Calculated properties

[r²SCAN] cubic BaMg₁₂Cd₃Te₁₆(110) surface (I4̄3m): surface energy = 0.32 J/m²